zinc blende gallium arsenide (F-43m, no. 216), vacancy on the As sublattice neighboring antisite Ga on the As sublattice (V_As–Ga_As), charge 0, spin 1/2, about C1 symmetry, nucleus: As with 4 Ga at 2.45 to 2.47 Å, 4.21 Å from the atom with the most spin by DD-PBE0 on HSE06 geometries (remark: the sign means little, as η is near 1) => quadrupole coupling constant e²qQ/h of ⁷⁵As 14.7 MHz